DFT results

compound, space group, case, method, remark, result, lab value
Bi2Eu, "I4_1/amd, #141", europium-151 Mössbauer spectra, r2SCAN+rVV10, -, "δ_IS (Eu, rel. to EuF3) -10.3 mm/s; Eu Mössbauer quadrupole coupling constant e²qQ -1.76 mm/s; V_zz at the Eu nucleus -1.40 ×10²¹ V/m²; EFG asymmetry parameter η at the Eu site 0.92", -
As3GaNi12, "P4/mmm, #123", -, r²SCAN, -, interband imaginary permittivity ε″ at 3 eV 9.6; interband imaginary permittivity ε″ at 5 eV 8.8, -
AlF6NaZn, "P-31c, #163", -, r²SCAN, -, hull distance 5 meV atom⁻¹; cohesive energy (E_coh) 4.54 eV/atom; calculated density 3.53 g/cc, -
Ag5S6Te, "C2/m, #12", -, r²SCAN, -, N(E_F) including spin-orbit coupling 0.57 per eV per atom, -
CoNb4Ru5, "C2/m, #12", ruthenium-99 Mössbauer spectra, r²SCAN, -, ⟨δ⟩ relative to Ru metal 0.00 mm/s, -
Ce3N6Pu, "P-1, #2", -, r²SCAN, -, valence band effective density of states N_v at 300 K 3.2e+20 cm^-3; E(VB) − E(VB−1) in the spin channel of the valence-band maximum 0.05 eV; energy separation between the spin-up and spin-down valence-band maxima 0.60 eV, -
cotunnite hafnium(IV) oxide, -, -, HSE, -, calculated electronic band gap 4.98 eV, HfO2 (phase not stated): band gap = 5.8 eV (approximate)
FeSi3Tm3, "C2/m, #12", -, r²SCAN, "metallic, and in good metals electrons carry most of the heat", ratio of bulk modulus to shear modulus 1.37; longitudinal speed of sound 4.95 km/s; shear-wave speed c_s 3.01 km/s; average speed of sound 3.33 km/s; Debye temperature T_D 371 K; κ_min 0.86 W/m·K, -